Task: estimate the r2SCAN+rVV10 with HSE06 band edges result for cubic germanium telluride (110) with a cubic titanium cobalt antimonide (110) overlayer.
Answer: valence offset (film less substrate) -0.82 eV and conduction offset (film less substrate) 0.30 eV

Q: What does r2SCAN+rVV10 with HSE06 band edges give for cubic zinc selenide (100) with a tetragonal cadmium tin phosphide (100) overlayer, coincidence cell 2 (remark: not checked against measurements)?
A: The valence offset (film less substrate) is 0.14 eV and the conduction offset (film less substrate) is -1.00 eV.

Task: estimate the r2SCAN+rVV10 result for cubic gallium phosphide (110) with a tetragonal zinc germanium arsenide (110) overlayer (remark: not checked against measurements).
Answer: valence offset (film less substrate) 0.53 eV and conduction offset (film less substrate) -0.65 eV

Task: estimate the r2SCAN+rVV10 with HSE06 band edges result for orthorhombic palladium diselenide (001) with an orthorhombic Ba3P4 (110) overlayer.
Answer: valence offset (film less substrate) -0.01 eV

Task: estimate the HSE06 result for tetragonal silver indium selenide (101) with a tetragonal silver indium sulfide (101) overlayer (remark: not checked against measurements).
Answer: valence offset (film less substrate) -0.37 eV and conduction offset (film less substrate) 0.20 eV

Q: What does r2SCAN+rVV10 with HSE06 band edges give for hexagonal gallium(II) sulfide (0001) with a 6H silicon carbide (0001)B overlayer?
A: The valence offset (film less substrate) is 0.88 eV and the conduction offset (film less substrate) is 1.52 eV.

Task: estimate the r2SCAN+rVV10 with HSE06 band edges result for ε-GaSe (0001) with a cubic rubidium selenide (111) overlayer.
Answer: valence offset (film less substrate) 1.09 eV and conduction offset (film less substrate) 1.94 eV

Q: What does r2SCAN+rVV10 with HSE06 band edges give for rhombohedral lithium niobate (11-20) with a triclinic HZO (110) [baddeleyite (110)] overlayer?
A: The valence offset (film less substrate) is 0.60 eV and the conduction offset (film less substrate) is 0.93 eV.